Simulation summary

| formula | system | functional | remark | mean energy of the minority-spin Sb p level in the conduction band (above the valence band edge) [eV] | bottom of the minority-spin Sb p level in the conduction band (above the valence band edge) [eV] | top of the minority-spin Sb p level in the conduction band (above the valence band edge) [eV] | filling of the minority-spin Sb p level in the conduction band [%] | share on Sb of the minority-spin Sb p level in the conduction band [%] |
|---|---|---|---|---|---|---|---|---|
| orthorhombic Pmc2₁ MgZnO2 with Sb at 2.6×10²¹ cm⁻³ on 12.5% of Zn sites | ordered alloy, periodic array of neutral dopants, at the undoped r2SCAN lattice, site symmetry m, no spin-orbit coupling | LAK on r²SCAN geometries | not checked against measurements; the host is distorted throughout the cell; another form is close in energy, and other methods may prefer it | 5.09 | 4.07 | 6.78 | 0.0 | 42 |